DFT results

Crystal  Symmetry  Case  Functional  Density of states within about 0.4 eV of the Fermi level [states/eV per atom]  Spin polarisation near the Fermi level [%]  Net spin moment of the cell [μB]  Largest spin moment on one atom [μB]
CoNi2Cu  P4/mmm  neutral Co-on-Cu antisite, 32-atom cell  r2SCAN  0.794  -63.79  26.93  2.037